Simulation summary

Compound; Space group; Case; Theory; Hole conductivity effective mass (directional harmonic mean) [m0]
bulk Janus 3R-MoSSe; -; +2% biaxial strain in the (0001) plane, other dimensions held; GLLB-SC; 0.700
smithsonite (ZnCO₃); No. 167; -; LDA; 1.656